At the DD-r²SCAN level, a lithium interstitial next to tin substituting for hafnium in monoclinic hafnium(IV) oxide (net spin 0 μB at charge +1 and 1 μB at charge 0) (remark: one charge is never the lowest (negative U); from an extrapolated curve; such barriers missed their lab check, and real ones can be far lower) shows a classical activation energy for electron capture at charge +1, from the CC diagram of 0.00 eV and a Marcus electron-capture barrier, q = +1 of 0.00 eV.
At the HSE06 level, a nickel interstitial in alpha-aluminum(III) oxide (R3̄c, no. 167) (net spin 1 μB at charge +1 and 0 μB at charge 0) (remark: one vibration describes it poorly; such barriers missed their lab check, and real ones can be far lower) shows a classical activation energy for electron capture at charge +1, from the CC diagram of 0.01 eV, a Marcus electron-capture barrier, q = +1 of 0.01 eV and an E_b (Marcus), hole capture, q = 0 of 1.87 eV.
According to r2SCAN, iron substituting for silicon in 4H-carborundum (on the hexagonal site of Si, net spin 3 μB at charge +1 and 4 μB at charge 0) (remark: the spin is unsure; a lower electronic state was found; the carrier changes its orbital on the way; from an extrapolated curve; such barriers missed their lab check, and real ones can be far lower) has a classical h⁺ capture barrier (CCD curve crossing, q_initial = 0) of 0.03 eV.
At the HISS level, carbon substituting for oxygen in cubic diindium trioxide (net spin 1 μB at charge +3 and 0 μB at charge +2) (remark: it has rearranged away from the named sites; a lower state was found; one charge is never the lowest (negative U); the host also self-traps holes; such barriers missed their lab check, and real ones can be far lower) shows a classical h⁺ capture barrier (CCD curve crossing, q_initial = +2) of 0.38 eV and an E_b (Marcus), hole capture, q = +2 of 0.19 eV.
According to DD-r²SCAN, gold substituting for aluminum in w-aluminium nitride (net spin 1 μB at charge -1 and 0 μB at charge -2) (remark: the carrier changes its orbital on the way; from an extrapolated curve; such barriers missed their lab check, and real ones can be far lower) has a classical h⁺ capture barrier (CCD curve crossing, q_initial = -2) of 2.02 eV.
According to r2SCAN, carbon substituting for oxygen in baddeleyite (zirconium(IV) oxide) (on the O site with 3 Zr neighbours at a mean 2.09 Å, net spin 0 μB at charge +4 and 1 μB at charge +3) (remark: it has rearranged away from the named sites; from an extrapolated curve; such barriers missed their lab check, and real ones can be far lower) has a classical activation energy for electron capture at charge +4, from the CC diagram of 0.48 eV.
According to HSE06, Mg on Hf's site next to interstitial H in HfZrO4 (Pc) (net spin 1 μB at charge -2 and 0 μB at charge -3) (remark: one charge is never the lowest (negative U); the pair isn't bound at some charges; one vibration describes it poorly; from an extrapolated curve; such barriers missed their lab check, and real ones can be far lower) has a classical activation energy for electron capture at charge -2, from the CC diagram of 0.28 eV and a Marcus electron-capture barrier, q = -2 of 0.01 eV.
At the HSE06 level, manganese substituting for titanium in anatase titanium(IV) oxide (I4₁/amd, no. 141) (net spin 3 μB at charge 0 and 4 μB at charge -1) (remark: such barriers missed their lab check, and real ones can be far lower) shows a classical activation energy for electron capture at charge 0, from the CC diagram of 0.02 eV and a Marcus electron-capture barrier, q = 0 of 0.02 eV.
According to HISS, a vacancy on the silicon sublattice in low quartz (silicon(IV) oxide) (net spin 0 μB at charge 0 and 1 μB at charge -1, in a metastable form at charge 0) (remark: may be a broken-symmetry spin state; one charge is never the lowest (negative U); the carrier's state changes on the way, so the curve is extrapolated; the carrier changes its orbital on the way; one vibration describes it poorly; from an extrapolated curve; such barriers missed their lab check, and real ones can be far lower) has a classical activation energy for electron capture at charge 0, from the CC diagram of 0.39 eV.